Computed values

PBEsol+DMFT run on MnCo5Pt2 (space group I4/mmm) finished: calculated band-gap energy = 0.00 eV